DFT results

According to HSE06, LuScPdB₃C₃Bi (#146) has a computed direct band gap of 0.47 eV.
According to r²SCAN, ZnAl₃GeN₅ (#4) has a computed direct band gap of 3.67 eV.